| formula | case | theory | remark | mean static electronic polarizability [Å³] |
|---|---|---|---|---|
| gaseous Si(iBu)F2 | name: difluoro(isobutyl)silicon | ωB97M-V without VV10//ωB97X-D3(BJ) | not checked against measurements | 11.6 |
| gaseous SnMe(NMe2) | name: (dimethylamido)(methyl)tin | ωB97M-V without VV10//ωB97X-D3(BJ) | not checked against measurements | 14.4 |
| gaseous ZrEt4 | name: tetraethylzirconium | ωB97M-V without VV10//ωB97X-D3(BJ) | not checked against measurements | 22.3 |
| gaseous POI2 | name: diiodooxophosphorus | ωB97M-V without VV10//ωB97X-D3(BJ) | not checked against measurements | 15.5 |
| gaseous GaH3(PH3) | name: trihydrido(phosphine)gallium | ωB97M-V without VV10//ωB97X-D3(BJ) | not checked against measurements | 9.70 |
| gaseous Rh(Me-amd)(cod) | name: (1,5-cyclooctadiene)(N,N'-dimethylacetamidinato)rhodium | ωB97M-V without VV10//ωB97X-D3(BJ) | not checked against measurements | 28.0 |
| gaseous IrO2F2 | name: difluorodioxoiridium | ωB97M-V without VV10//ωB97X-D3(BJ) | not checked against measurements | 6.76 |
| gaseous InMe(dmae) | name: (2-dimethylaminoethoxo)(methyl)indium | ωB97M-V without VV10//ωB97X-D3(BJ) | not checked against measurements | 18.1 |
| gaseous AuCl(PMe3) | name: chloro(trimethylphosphine)gold | ωB97M-V without VV10//ωB97X-D3(BJ) | not checked against measurements | 16.7 |
| gaseous HfCp(OMe)3 | name: (cyclopentadienyl)trimethoxohafnium | ωB97M-V without VV10//ωB97X-D3(BJ) | not checked against measurements | 21.2 |
| gaseous WSCl2 | name: dichlorosulfidotungsten | ωB97M-V without VV10//ωB97X-D3(BJ) | not checked against measurements; a ground state's spin is unsure | 13.6 |
| gaseous InMe2(OMe) | name: methoxodimethylindium | ωB97M-V without VV10//ωB97X-D3(BJ) | not checked against measurements | 12.0 |
| gaseous AlI3 | name: aluminium triiodide | ωB97M-V without VV10//ωB97X-D3(BJ) | not checked against measurements | 19.4 |
| gaseous Si(vinyl)F3 | name: trifluoro(vinyl)silane | ωB97M-V without VV10//ωB97X-D3(BJ) | not checked against measurements | 6.94 |
| gaseous SnH3(OMe) | name: trihydrido(methoxo)tin | ωB97M-V without VV10//ωB97X-D3(BJ) | not checked against measurements | 8.60 |
| gaseous SiMe2(OSiMe3) | name: dimethyl(trimethylsiloxo)silicon | ωB97M-V without VV10//ωB97X-D3(BJ) | not checked against measurements | 18.1 |
| gaseous Co(SiCl3) | name: (trichlorosilyl)cobalt | ωB97M-V without VV10//ωB97X-D3(BJ) | not checked against measurements | 15.1 |
| gaseous Al(iBu)3 | name: triisobutylaluminium (TIBA) | ωB97M-V without VV10//ωB97X-D3(BJ) | not checked against measurements | 26.3 |
| gaseous Se(vinyl)Cl | name: chloro(vinyl)selenium | ωB97M-V without VV10//ωB97X-D3(BJ) | not checked against measurements | 10.2 |
| gaseous Zr(iPr)Cl3 | name: trichloro(isopropyl)zirconium | ωB97M-V without VV10//ωB97X-D3(BJ) | not checked against measurements | 18.1 |
| gaseous Co(OH)2 | name: dihydroxocobalt | ωB97M-V without VV10//ωB97X-D3(BJ) | not checked against measurements | 5.40 |
| gaseous SiMeCl2 | name: dichloro(methyl)silicon | ωB97M-V without VV10//ωB97X-D3(BJ) | not checked against measurements | 10.4 |
| gaseous Zn(NH2) | name: amidozinc | ωB97M-V without VV10//ωB97X-D3(BJ) | not checked against measurements | 7.27 |
| gaseous NiO(OH) | name: hydroxooxonickel | ωB97M-V without VV10//ωB97X-D3(BJ) | not checked against measurements | 5.29 |
| gaseous MoF4 | name: molybdenum tetrafluoride | ωB97M-V without VV10//ωB97X-D3(BJ) | not checked against measurements | 5.59 |
| gaseous AlH3(SMe2) | name: (dimethyl sulfide)trihydridoaluminium | ωB97M-V without VV10//ωB97X-D3(BJ) | not checked against measurements | 12.1 |
| gaseous Ta(NtBu)(OH)3 | name: (tert-butylimido)trihydroxotantalum | ωB97M-V without VV10//ωB97X-D3(BJ) | not checked against measurements | 16.7 |
| gaseous Mo(NtBu)Me | name: (tert-butylimido)(methyl)molybdenum | ωB97M-V without VV10//ωB97X-D3(BJ) | not checked against measurements | 19.0 |
| gaseous Hf(MeCp)(NMe2) | name: (dimethylamido)(methylcyclopentadienyl)hafnium | ωB97M-V without VV10//ωB97X-D3(BJ) | not checked against measurements; a ground state's spin is unsure; spin-contaminated | 24.0 |
| gaseous Si(allyl)Me3 | name: (allyl)trimethylsilane | ωB97M-V without VV10//ωB97X-D3(BJ) | not checked against measurements | 15.3 |
| gaseous GeH2(CF3) | name: dihydrido(trifluoromethyl)germanium | ωB97M-V without VV10//ωB97X-D3(BJ) | not checked against measurements | 7.40 |
| gaseous SiHMe(OEt) | name: ethoxohydrido(methyl)silicon | ωB97M-V without VV10//ωB97X-D3(BJ) | not checked against measurements | 11.4 |